DFT results

elemental rhodium (space group Fm-3m), randomly distributed substitutional Nb on Rh sites, 12.0 for every 100 atomic sites of the perfect crystal by PBEsol → typical distance from Nb to the nearest Nb 2.94 Å, typical distance from Nb to the nearest Rh 2.61 Å, typical distance from Rh to the nearest Rh 2.66 Å